Computed values

Q: What does EAM (force field) give for TiCu<sub>5</sub> (F-43m, no. 216)?
A: The polycrystalline P-wave velocity is 4.704 km s⁻¹, the aggregate shear-wave velocity V<sub>S</sub> is 2.495 km s⁻¹ and the elastic Debye temperature θ<sub>D</sub> is 351.9 K.